compound & space group & method & V/N [A^3/atom] \\
\hline
CaZn$_{5}$ & P6/mmm, hexagonal & DFT (PBEsol) & 16.7 \\